Computed values

hydroxylated MgO(111) (13.1 bridging OH/nm²), C atom (in C5H7O2, which has no bond to the surface; bonded to H and 2 C) of reacted acetylacetone (enol) (split into C5H7O2 (with no bond to the surface) and H (on O)), θ = 1.09 nm⁻² / r2SCAN+rVV10 (remark: other products may be lower) / bond length C-H: 1.08 Å / bond length C-C: 1.41 Å / height above the adsorbate-free surface's top heavy atom: 3.4 Å
clean Ge(100)-p(2×2) with buckled dimers, C atom (in CH3; bonded to 3 H, and to Ge of the surface) of the adsorbed product of the step AlMe2(OiPr) → AlMe(OiPr)* + Me*, θ = 0.78 nm⁻² / r2SCAN+rVV10 (remark: the product may have lower forms) / bond length C-H: 1.09 Å / bond length C-Ge (to the surface): 1.97 Å / height above the adsorbate-free surface's top heavy atom: 1.4 Å
α-cristobalite SiO2(101) with 4.9 single silanols per nm², C atom (in C3H9O5Si; bonded to 3 H and O; one of 3 alike) of the adsorbed product of the step O-SiMe(OMe)2* + O3 → O-Si(OMe)2(OOOMe)* (earlier: SiMe(OMe)3 binds at O-H and loses OMe as MeOH), coverage 0.61 per nm² / r2SCAN+rVV10 (remark: the product may have lower forms) / bond length C-H: 1.09 Å / bond length C-O: 1.44 Å / height above the adsorbate-free surface's top heavy atom: 2.3 Å
bare CoSi2(111), ending in a Si-Co-Si trilayer, C atom (bonded to H, 2 C and Hf) of intact adsorbed HfCp(NMe2)3, coverage 0.91 per nm² / r2SCAN+rVV10 (remark: partly dissociated, with a bond stretched by over 18%) / bond length C-H: 1.09 Å / bond length C-C: 1.46 Å / bond length C-Hf: 2.42 Å / height above the adsorbate-free surface's top heavy atom: 4.2 Å
AlN(10-10) with one NH2 on each surface Al atom and one H on each surface N atom, C atom (in C5H7O2, which has no bond to the surface; bonded to H and 2 C) of reacted acetylacetone (enol) (split into C5H7O2 (with no bond to the surface) and H (on N)), θ = 1.08 nm⁻² / r2SCAN+rVV10 (remark: other products may be lower) / bond length C-H: 1.08 Å / shortest bond length C-C: 1.40 Å / longest bond length C-C: 1.42 Å / height above the adsorbate-free surface's top heavy atom: 2.6 Å
hydroxylated (0001) surface of hexagonal La2O3 with 10.0 OH groups per nm², C atom (in C8H24N4Ta; bonded to 3 H and N; one of 8 alike) of the adsorbed product of the step O-H* + Ta(NMe2)5 → O-Ta(NMe2)4* + HNMe2, θ = 0.83 nm⁻² / r2SCAN+rVV10 (remark: one of several forms of this termination; the surface is metastable, as it has a lower form; the product may have lower forms) / bond length C-H: 1.10 Å / bond length C-N: 1.45 Å / height above the adsorbate-free surface's top heavy atom: 4.1 Å
amorphous Al2O3 with 7.2 OH per nm², C atom (bonded to 3 H and C; one of 4 alike) of intact adsorbed SiH2(NEt2)2, coverage 0.45 per nm² / r2SCAN+rVV10 (remark: one small patch, and a learned potential made the glass; the surface is metastable, as it has a lower form) / bond length C-H: 1.09 Å / bond length C-C: 1.53 Å / height above the adsorbate-free surface's top heavy atom: 1.5 Å
hydroxylated (-111) surface of monoclinic HfO2 (2.3 terminal OH/nm², 2.3 bridging OH/nm², 2.3 H2O/nm²), C atom (bonded to 3 H and C) of intact adsorbed EtOH, θ = 0.76 nm⁻² / r2SCAN+rVV10 / bond length C-H: 1.09 Å / bond length C-C: 1.51 Å / height above the adsorbate-free surface's top heavy atom: 2.7 Å
bare (10-10)-oriented β-Si3N4 surface, C atom (in C5H7O2; bonded to H and 2 C) of reacted acetylacetone (enol) (split into C5H7O2 (on Si) and H (on N)), θ = 0.76 nm⁻² / r2SCAN+rVV10 (remark: other products may be lower) / bond length C-H: 1.08 Å / shortest bond length C-C: 1.39 Å / longest bond length C-C: 1.40 Å / height above the adsorbate-free surface's top heavy atom: 3.1 Å
clean Mo(110), C atom (in C2H6N; bonded to 3 H and N; one of 2 alike) of reacted W(NtBu)2(NMe2)2 (split into C10H24N3W (on Mo) and C2H6N (on Mo)), θ = 0.65 nm⁻² / r2SCAN+rVV10 (remark: other products may be lower) / bond length C-H: 1.10 Å / bond length C-N: 1.47 Å / height above the adsorbate-free surface's top heavy atom: 2.7 Å
hydroxylated β-Ga2O3(010) surface with 5.8 terminal and 5.8 bridging OH groups per nm², C atom (in CHO2; bonded to H and 2 O) of reacted HCOOH (split into CHO2 (on Ga) and H (on O)), θ = 0.73 nm⁻² / r2SCAN+rVV10 (remark: other products may be lower) / bond length C-H: 1.10 Å / shortest bond length C-O: 1.24 Å / longest bond length C-O: 1.28 Å / height above the adsorbate-free surface's top heavy atom: 0.5 Å
(2×1)-reconstructed Si(100) surface with one Si–OH and one Si–H per dimer, all Si–OH on the same side of the row, C atom (in a molecule with no bond to the surface; bonded to 2 H and 2 C; one of 4 alike) of intact adsorbed HexSH, θ = 0.85 nm⁻² / r2SCAN+rVV10 (remark: the surface is metastable, as it has a lower form) / bond length C-H: 1.10 Å / shortest bond length C-C: 1.52 Å / longest bond length C-C: 1.53 Å / height above the adsorbate-free surface's top heavy atom: 2.5 Å
clean GaN(10-10) surface, C atom (bonded to H, 2 C and Ru; C-C 1.42 to 1.43 Å, C-Ru 2.13 Å; one of 7 alike) of intact adsorbed RuCp2, θ = 1.01 nm⁻² / r2SCAN+rVV10 (remark: partly dissociated, with a bond stretched by over 18%) / bond length C-H: 1.08 Å / height above the adsorbate-free surface's top heavy atom: 3.6 Å
hydroxylated monoclinic ZrO2(-111), with 4.5 bridging OH per nm², C atom (bonded to 2 H, C and Si) of intact adsorbed (3-aminopropyl)triethoxysilane, coverage 0.75 per nm² / r2SCAN+rVV10 (remark: a bond of the surface opens) / bond length C-H: 1.10 Å / bond length C-C: 1.53 Å / bond length C-Si: 1.86 Å / height above the adsorbate-free surface's top heavy atom: 4.2 Å
bare Pt(111), C atom (in CH3Al; bonded to 3 H and Al) of reacted AlMe3 (split into CH3Al (on Pt) and 2 × CH3 (on Pt)), coverage 0.94 per nm² / r2SCAN+rVV10 (remark: other products may be lower) / bond length C-H: 1.09 Å / bond length C-Al: 1.94 Å / height above the adsorbate-free surface's top heavy atom: 3.8 Å
bare anatase TiO2(101), C atom (bonded to H and 3 F) of intact adsorbed CHF3, coverage 0.86 per nm² / r2SCAN+rVV10 / bond length C-H: 1.09 Å / shortest bond length C-F: 1.33 Å / longest bond length C-F: 1.39 Å / height above the adsorbate-free surface's top heavy atom: 2.0 Å
clean TiN(100) surface, C atom (in C3H7O; bonded to 3 H and C; one of 2 alike) of the adsorbed product of the step Ti(OiPr)4 → Ti(OiPr)3* + OiPr*, θ = 0.86 nm⁻² / r2SCAN+rVV10 (remark: not fully relaxed in its magnetic state; the product may have lower forms) / bond length C-H: 1.09 Å / bond length C-C: 1.53 Å / height above the adsorbate-free surface's top heavy atom: 4.4 Å
hydroxylated wurtzite ZnO(10-10) with 3.0 terminal OH, 3.0 bridging OH and 3.0 H2O per nm², C atom (in C5H7O2; bonded to 3 H and C; one of 2 alike) of reacted acetylacetone (enol) (split into C5H7O2 (on Zn) and H (on O)), θ = 0.75 nm⁻² / r2SCAN+rVV10 (remark: other products may be lower) / bond length C-H: 1.09 Å / bond length C-C: 1.50 Å / height above the adsorbate-free surface's top heavy atom: 2.2 Å